{"compound": "Rb3Ac3HfO8", "space_group": "R-3m", "method": "r2SCAN", "electrons per atom (filled shells, Hf 5d)": 1.7, "band centre from the valence band top (filled shells, Hf 5d) [eV]": -2.17, "electrons per atom (filled shells, O 2p)": 4.9, "band centre from the valence band top (filled shells, O 2p) [eV]": -1.35}
{"compound": "rhombohedral Y₂AgBiO₆", "space_group": "R3", "method": "r2SCAN", "electrons per atom (filled shells, Bi 6p)": 1.1, "band centre from the valence band top (filled shells, Bi 6p) [eV]": -4.53, "electrons per atom (filled shells, O 2p)": 5.0, "band centre from the valence band top (filled shells, O 2p) [eV]": -2.53}
{"compound": "monoclinic K₃NiPd₂O₆", "space_group": "C2/m", "method": "r²SCAN+U", "electrons per atom (filled shells, O 2p)": 5.0, "band centre from the valence band top (filled shells, O 2p) [eV]": -4.08}
{"compound": "monoclinic Y₇Co₃", "space_group": "P2₁", "method": "r2SCAN", "electrons per atom (filled shells, Y 4d)": 2.1, "band centre from the Fermi level (filled shells, Y 4d) [eV]": -1.47, "electrons per atom (filled shells, Co 3d)": 8.0, "band centre from the Fermi level (filled shells, Co 3d) [eV]": -1.69}
{"compound": "tetragonal La₂Ir₄GaAs₃", "space_group": "P-4m2", "method": "r2SCAN", "electrons per atom (filled shells, Ga 4s)": 1.2, "band centre from the Fermi level (filled shells, Ga 4s) [eV]": -7.13, "electrons per atom (filled shells, Ga 4p)": 2.0, "band centre from the Fermi level (filled shells, Ga 4p) [eV]": -3.63, "electrons per atom (filled shells, As 4s)": 1.5, "band centre from the Fermi level (filled shells, As 4s) [eV]": -12.41}
{"compound": "triclinic C₈H₁₂BClN₄Se₂Zn", "space_group": "P-1", "method": "r²SCAN+rVV10", "electrons per atom (filled shells, Zn 3d)": 10, "band centre from the valence band top (filled shells, Zn 3d) [eV]": -6.32, "electrons per atom (filled shells, B 2p)": 2.1, "band centre from the valence band top (filled shells, B 2p) [eV]": -4.44, "electrons per atom (filled shells, C 2p)": 2.7, "band centre from the valence band top (filled shells, C 2p) [eV]": -5.81}
{"compound": "rhombohedral CaTiAs₂", "space_group": "R-3m", "method": "r2SCAN", "electrons per atom (filled shells, Ti 3d)": 2.7, "band centre from the Fermi level (filled shells, Ti 3d) [eV]": -2.45, "electrons per atom (filled shells, As 4s)": 1.7, "band centre from the Fermi level (filled shells, As 4s) [eV]": -10.66, "electrons per atom (filled shells, As 4p)": 4.2, "band centre from the Fermi level (filled shells, As 4p) [eV]": -2.60}
{"compound": "FeTiTe3", "space_group": "P21/m", "method": "r²SCAN+rVV10", "electrons per atom (filled shells, Te 5p)": 4.4, "band centre from the valence band top (filled shells, Te 5p) [eV]": -2.88}
{"compound": "tetragonal SrAg₂Si₂", "space_group": "I4/mmm", "method": "r2SCAN", "electrons per atom (filled shells, Ag 4d)": 9.8, "band centre from the Fermi level (filled shells, Ag 4d) [eV]": -5.24, "electrons per atom (filled shells, Si 3p)": 3.4, "band centre from the Fermi level (filled shells, Si 3p) [eV]": -2.79}
{"compound": "monoclinic FrSn₅Cl₁₁", "space_group": "C2/m", "method": "r²SCAN+rVV10", "electrons per atom (filled shells, Sn 5s)": 1.9, "band centre from the valence band top (filled shells, Sn 5s) [eV]": -4.69, "electrons per atom (filled shells, Sn 5p)": 1.4, "electrons per atom (filled shells, Cl 3p)": 5.5, "band centre from the valence band top (filled shells, Cl 3p) [eV]": -2.65}
{"compound": "triclinic C₅H₇N₃O₄", "space_group": "P-1", "method": "r²SCAN+rVV10", "electrons per atom (filled shells, N 2p)": 2.7, "band centre from the valence band top (filled shells, N 2p) [eV]": -4.86}
{"compound": "monoclinic Rb₂Tl₂SnCl₆", "space_group": "C2/m", "method": "r²SCAN+rVV10", "electrons per atom (filled shells, Rb 4p)": 6.0, "band centre from the valence band top (filled shells, Rb 4p) [eV]": -9.97, "electrons per atom (filled shells, Tl 6s)": 1.9, "band centre from the valence band top (filled shells, Tl 6s) [eV]": -3.84, "electrons per atom (filled shells, Tl 6p)": 0.7, "electrons per atom (filled shells, Sn 5s)": 1.9}
{"compound": "rhombohedral Ag₇FeF₁₂", "space_group": "R-3", "method": "r²SCAN+U", "electrons per atom (filled shells, Ag 4d)": 9.7, "band centre from the Fermi level (filled shells, Ag 4d) [eV]": -1.64, "electrons per atom (filled shells, Fe 3d)": 5.5, "band centre from the Fermi level (filled shells, Fe 3d) [eV]": -6.62, "electrons per atom (filled shells, F 2p)": 5.7, "band centre from the Fermi level (filled shells, F 2p) [eV]": -4.04}
{"compound": "ScTiCu4GaAl", "space_group": "P4/mmm", "method": "r2SCAN", "electrons per atom (filled shells, Sc 3d)": 2.1, "band centre from the Fermi level (filled shells, Sc 3d) [eV]": -2.48, "electrons per atom (filled shells, Ti 3d)": 3.1, "band centre from the Fermi level (filled shells, Ti 3d) [eV]": -2.18, "electrons per atom (filled shells, Cu 3d)": 9.7, "band centre from the Fermi level (filled shells, Cu 3d) [eV]": -3.73}
{"compound": "monoclinic Ag₈Au₂Ga", "space_group": "C2/m", "method": "r2SCAN", "electrons per atom (filled shells, Ga 4p)": 2.6, "band centre from the Fermi level (filled shells, Ga 4p) [eV]": -3.32}
{"compound": "tetragonal Ir₃GaAl₂", "space_group": "P4/mmm", "method": "r2SCAN", "electrons per atom (filled shells, Ir 5d)": 8.2, "band centre from the Fermi level (filled shells, Ir 5d) [eV]": -4.17, "electrons per atom (filled shells, Ga 4s)": 1.0, "band centre from the Fermi level (filled shells, Ga 4s) [eV]": -9.27, "electrons per atom (filled shells, Ga 4p)": 2.2, "band centre from the Fermi level (filled shells, Ga 4p) [eV]": -5.96}
{"compound": "orthorhombic BaPdIn₄", "space_group": "Pmma", "method": "r2SCAN", "electrons per atom (filled shells, Ba 5p)": 5.9, "band centre from the Fermi level (filled shells, Ba 5p) [eV]": -14.16, "electrons per atom (filled shells, Pd 4d)": 9.3, "band centre from the Fermi level (filled shells, Pd 4d) [eV]": -3.55, "electrons per atom (filled shells, In 5s)": 1.2, "band centre from the Fermi level (filled shells, In 5s) [eV]": -5.36}
{"compound": "hexagonal Hf₃Mn₃Ge₂Si", "space_group": "P-62m", "method": "r2SCAN", "electrons per atom (filled shells, Ge 4p)": 3.3, "band centre from the Fermi level (filled shells, Ge 4p) [eV]": -3.34, "electrons per atom (filled shells, Si 3p)": 3.3, "band centre from the Fermi level (filled shells, Si 3p) [eV]": -3.66}
{"compound": "C8H24FeGe4N2S10", "space_group": "I-4", "method": "r²SCAN+rVV10", "electrons per atom (filled shells, N 2p)": 2.3, "band centre from the valence band top (filled shells, N 2p) [eV]": -8.13, "electrons per atom (filled shells, H 1s)": 0.6, "band centre from the valence band top (filled shells, H 1s) [eV]": -6.95, "electrons per atom (filled shells, Fe 3d)": 6.3, "band centre from the valence band top (filled shells, Fe 3d) [eV]": -3.10}
{"compound": "Sc6IrAu5", "space_group": "Cmmm", "method": "r2SCAN", "electrons per atom (filled shells, Sc 3d)": 1.9, "band centre from the Fermi level (filled shells, Sc 3d) [eV]": -2.56, "electrons per atom (filled shells, Ir 5d)": 8.1, "band centre from the Fermi level (filled shells, Ir 5d) [eV]": -2.77, "electrons per atom (filled shells, Au 5d)": 9.6, "band centre from the Fermi level (filled shells, Au 5d) [eV]": -5.25}
{"compound": "monoclinic LaAu₁₁Al", "space_group": "C2/m", "method": "r2SCAN", "electrons per atom (filled shells, Al 3p)": 2.5, "band centre from the Fermi level (filled shells, Al 3p) [eV]": -4.47}
{"compound": "tetragonal SrMgAu₂Sn", "space_group": "I-4m2", "method": "r2SCAN", "electrons per atom (filled shells, Au 5d)": 9.8, "band centre from the Fermi level (filled shells, Au 5d) [eV]": -4.91, "electrons per atom (filled shells, Sn 5s)": 1.7, "band centre from the Fermi level (filled shells, Sn 5s) [eV]": -7.45, "electrons per atom (filled shells, Sn 5p)": 3.6, "band centre from the Fermi level (filled shells, Sn 5p) [eV]": -2.91}
{"compound": "Sr3InGaSn2", "space_group": "Imm2", "method": "r2SCAN", "electrons per atom (filled shells, Ga 4p)": 2.6, "band centre from the Fermi level (filled shells, Ga 4p) [eV]": -2.55, "electrons per atom (filled shells, Sn 5s)": 1.5, "band centre from the Fermi level (filled shells, Sn 5s) [eV]": -7.31, "electrons per atom (filled shells, Sn 5p)": 3.6, "band centre from the Fermi level (filled shells, Sn 5p) [eV]": -1.91}
{"compound": "tetragonal La₄Sn₂Sb", "space_group": "I-42d", "method": "r2SCAN", "electrons per atom (filled shells, Sn 5p)": 3.0, "band centre from the Fermi level (filled shells, Sn 5p) [eV]": -1.58, "electrons per atom (filled shells, Sb 5s)": 1.5, "band centre from the Fermi level (filled shells, Sb 5s) [eV]": -9.31, "electrons per atom (filled shells, Sb 5p)": 3.7, "band centre from the Fermi level (filled shells, Sb 5p) [eV]": -2.59}
{"compound": "Y2MgIr4Si3", "space_group": "P-4m2", "method": "r2SCAN", "electrons per atom (filled shells, Y 4d)": 2.0, "band centre from the Fermi level (filled shells, Y 4d) [eV]": -3.08, "electrons per atom (filled shells, Ir 5d)": 8.2, "band centre from the Fermi level (filled shells, Ir 5d) [eV]": -3.29, "electrons per atom (filled shells, Si 3p)": 2.9, "band centre from the Fermi level (filled shells, Si 3p) [eV]": -4.32}
{"compound": "orthorhombic YFe₂Co₂B", "space_group": "Cmm2", "method": "r2SCAN", "electrons per atom (filled shells, B 2p)": 2.8, "band centre from the Fermi level (filled shells, B 2p) [eV]": -3.84}
{"compound": "rhombohedral Sc₂AuAl₃", "space_group": "R-3m", "method": "r2SCAN", "electrons per atom (filled shells, Sc 3d)": 1.9, "band centre from the Fermi level (filled shells, Sc 3d) [eV]": -1.50, "electrons per atom (filled shells, Au 5d)": 9.5, "band centre from the Fermi level (filled shells, Au 5d) [eV]": -5.89, "electrons per atom (filled shells, Al 3p)": 2.5, "band centre from the Fermi level (filled shells, Al 3p) [eV]": -3.43}
{"compound": "orthorhombic PuOsB₄", "space_group": "Cmmm", "method": "r2SCAN", "electrons per atom (filled shells, B 2p)": 2.3, "band centre from the Fermi level (filled shells, B 2p) [eV]": -4.90}
{"compound": "orthorhombic Zr₃GeB", "space_group": "Cmcm", "method": "r2SCAN", "electrons per atom (filled shells, Zr 4d)": 2.9, "band centre from the Fermi level (filled shells, Zr 4d) [eV]": -1.68, "electrons per atom (filled shells, Ge 4s)": 1.4, "band centre from the Fermi level (filled shells, Ge 4s) [eV]": -8.57, "electrons per atom (filled shells, Ge 4p)": 3.1, "band centre from the Fermi level (filled shells, Ge 4p) [eV]": -2.38}
{"compound": "monoclinic Rb₃Cu₂ZnF₉", "space_group": "C2", "method": "r²SCAN+U", "electrons per atom (filled shells, F 2p)": 5.8, "band centre from the valence band top (filled shells, F 2p) [eV]": -2.54}
{"compound": "monoclinic Ce₃ScHf₂P₆", "space_group": "C2/m", "method": "r2SCAN", "electrons per atom (filled shells, Ce 5d)": 2.2, "electrons per atom (filled shells, Ce 4f)": 1.2, "band centre from the Fermi level (filled shells, Ce 4f) [eV]": -0.44, "electrons per atom (filled shells, Sc 3d)": 1.8, "band centre from the Fermi level (filled shells, Sc 3d) [eV]": -2.77, "electrons per atom (filled shells, Hf 5d)": 2.8}
{"compound": "KSbIF3", "space_group": "P-1", "method": "r2SCAN", "electrons per atom (filled shells, I 5p)": 5.5, "band centre from the valence band top (filled shells, I 5p) [eV]": -0.87, "electrons per atom (filled shells, F 2p)": 5.6, "band centre from the valence band top (filled shells, F 2p) [eV]": -4.60}